Simulation summary

Crystal; System; Functional; Remark; Segregation energy from a substitutional site in bulk MoSi2 (negative if bound) [eV]
cobalt substituted on an Mo site at the coincidence interface of tetragonal MoSi2(110) with Si-terminated 3C-polytype SiC(111); substituting for Mo 3.4 Å from the interface plane, one solute atom per 0.71 nm², matched at 4:9 surface cells, rotated by 0.1°, SiC strained by -2% and -2.3%; r²SCAN; "not checked against measurements; an idealized interface, with no sites tried inside the SiC"; -0.30